Simulation summary

Task: estimate the r²SCAN+rVV10 result for silica (001) [P4₁2₁2] grown on cubic titanium nitride (100) (remark: this method missed its lab check).
Answer: static relative permittivity of the film normal to the interface 3.87

Q: What does r²SCAN+rVV10 give for the gold (111)/titanium dioxide (110) (rutile type) interface?
A: The equilibrium interface separation d_eq is 2.24 Å.

Q: What does DFT-r2SCAN give for amorphous SiO₂/largely crystalline HfO₂ with a mixed oxide layer of 50% Nd and 50% Sc (remark: a learned potential made the glass)?
A: The ΔV_th is -0.433 V, the extra thickness is 2.394 Å and the excess energy per cation over the crystalline oxide is -0.120 eV.

Task: estimate the r²SCAN+rVV10 result for the sodium (110)/silicon carbide (101̄0) (4H type) interface.
Answer: equilibrium interface separation d_eq 1.57 Å